Crystal & Space group & System & Functional & Result \\
\hline
tetragonal TiNbSn2As2 & P4mm & biaxial ε∥ = +4.5%, (001) plane & BEEF-vdW & electronic density of states near the Fermi level (within about 0.2 eV) 0.547 states/eV per atom; E_strain 48.43 meV per atom; mean biaxial stress (tension positive) 7.551 GPa \\
hexagonal CuAl3 & P6_3/mmc & in the RhAl3 lattice & HSE06 & electronic density of states near the Fermi level (within about 0.2 eV) 0.378 states/eV per atom \\
A15 Ta3Au & - & biaxial ε∥ = -1%, (111) plane & OFR2 & electronic density of states near the Fermi level (within about 0.2 eV) 1.430 states/eV per atom \\
CdI2-type zirconium ditelluride & - & uniaxial [1-100] strain of +1.6% & HSE06+D3(BJ) & electronic density of states near the Fermi level (within about 0.2 eV) 0.116 states/eV per atom \\
Ti2Rh & I4/mmm & - & BLYP & electronic density of states near the Fermi level (within about 0.2 eV) 0.512 states/eV per atom; ⟨vF⟩ 3.929 10⁵ m/s \\
B2 TiCo & Pm-3m & - & r2SCAN+SOC & electronic density of states near the Fermi level (within about 0.2 eV) 0.607 states/eV per atom; maximum spin magnetic moment on a single atom 1.374 μ_B; largest magnitude of the atomic orbital moment μL 0.039 μ_B \\
cubic BaNbS3 & Pm-3m & - & MS-PBEl & electronic density of states near the Fermi level (within about 0.2 eV) 0.283 states/eV per atom \\
tetragonal Co2Pt2PdNi & P4mm & biaxial ε∥ = -1.5%, (001) plane & AM05 & electronic density of states near the Fermi level (within about 0.2 eV) 1.069 states/eV per atom; near-EF spin polarization -59.26 %; maximum spin magnetic moment on a single atom 1.851 μ_B \\